DFT results

MS2 run on hexagonal NiSi (P63/mmc) finished: density of electronic states g(E) within roughly 0.2 eV on either side of the Fermi level = 0.409 states/eV per atom, ⟨vF⟩ = 7.615 10⁵ m/s